Calculated properties

tetragonal Fe4CoSb4 (I4/m, #87) / r²SCAN / density: 7.52 g/cm³ / energy above competing phases: 141 meV/atom / cohesive energy: 3.65 eV/atom / states at Fermi level: 0.48 per eV per atom
monoclinic Hf5ZrN5 (C2/m, #12) / r²SCAN / density: 12.53 g/cm³ / energy above competing phases: 49 meV/atom / cohesive energy: 7.33 eV/atom / states at Fermi level: 0.30 per eV per atom
orthorhombic Cs2CuVTe4 (Fddd, #70) / r2SCAN+rVV10 / density: 4.96 g/cm³ / energy above competing phases: 9 meV/atom / cohesive energy: 3.34 eV/atom
trigonal KYZn4P4 (P-3m1, #164) / r2SCAN+rVV10 / density: 4.26 g/cm³ / energy above competing phases: -29 meV/atom / cohesive energy: 3.35 eV/atom